crystal, case, theory, remark, result
O vacancy in the near-interface region of SiO2 on polar-face 4H-SiC, "5.6 Å into the amorphous SiO2 from interface 2, the C face, (000-1), of 4H-SiC against SiO2, total charge 0, reaction: Si-Si + H2O → Si-OH + H-Si", HSE, one path at one site in one model; an end point may not be fully relaxed; not checked against measurements, initial-state energy relative to the isolated neutral site and gas-phase H2O 0.06 eV; relative energy of the transition state (zero: separated neutral site and H2O gas molecule) 1.97 eV; EFS relative to neutral site + H2O(g) -1.11 eV
regular Si–N bond in the interfacial region of Si3N4 on Si(001), "1.8 Å into the amorphous Si3N4 from interface 1, total charge 0, reaction: among the atoms of Si-N + H2O, a step that breaks Si-N and O-H and forms Si-O and N-H", RPBE, one path at one site in one model; not checked against measurements, initial-state energy relative to the isolated neutral site and gas-phase H2O 0.96 eV; EFS relative to neutral site + H2O(g) 0.83 eV
non-defective Ga–O bond near the interface of amorphous SiO2 on the β-Ga2O3(-201) surface, "0.0 Å into the β-Ga2O3 from interface 1, total charge 0, reaction: Ga-O + H2O → Ga-OH + H-O", r2SCAN+rVV10, one path at one site in one model; the bonds that change differ from those named; not checked against measurements, initial-state energy relative to the isolated neutral site and gas-phase H2O -0.61 eV; relative energy of the transition state (zero: separated neutral site and H2O gas molecule) -0.20 eV; EFS relative to neutral site + H2O(g) -1.01 eV
regular Si–O bond in the interfacial region of HfO2 on Si(001), "0.4 Å into the Si from interface 1, the upper (001) face of Si against HfO2, total charge 0, reaction: Si-O + H2O → Si-OH + H-O", HSE, one path at one site in one model; the bonds that change differ from those named; not checked against measurements, initial-state energy relative to the isolated neutral site and gas-phase H2O 0.24 eV; relative energy of the transition state (zero: separated neutral site and H2O gas molecule) 1.66 eV; EFS relative to neutral site + H2O(g) 0.80 eV